diamond cubic Si in Fd-3m, interstitial C next to interstitial F, charge 0, spin 1/2, about Cs symmetry, nucleus: Si with 4 Si at 2.34 to 2.36 Å, 3.32 Å from the atom with the most spin, mean of 2 alike by r2SCAN on HSE06 geometries (remark: sensitive to the k-mesh; the isotropic part lacks core polarization) -> Fermi-contact hyperfine coupling a for silicon-29 -29.8 MHz, A_dip(²⁹Si) (A∥ = A_iso + 2A_dip) -4.33 MHz
beta-Si3N4, (Al_Si–C_N) defect complex, charge +1, spin 1/2, on the N site with 3 Si at a mean 1.73 Å, about C1 symmetry, nucleus: Si with 3 N at 1.71 to 1.73 Å and 1 C at 1.93 Å, 1.93 Å from the atom with the most spin, the lower in isotropic coupling's size of 2 such by PBEsol on HSE06 geometries (remark: the isotropic part lacks core polarization) -> Fermi-contact hyperfine coupling a for silicon-29 4.00 MHz, A_dip(²⁹Si) (A∥ = A_iso + 2A_dip) -2.04 MHz
3C-SiC in No. 216, (O_C–Va_Si) defect complex, 3C polytype, charge 0, spin 1, about C3v symmetry, nucleus: Si with 4 C at 1.83 to 1.91 Å, 1.83 Å from the atom with the most spin, mean of 3 alike by PBEsol on HSE06 geometries (remark: the isotropic part lacks core polarization) -> Fermi-contact hyperfine coupling a for silicon-29 9.70 MHz, A_dip(²⁹Si) (A∥ = A_iso + 2A_dip) 0.01 MHz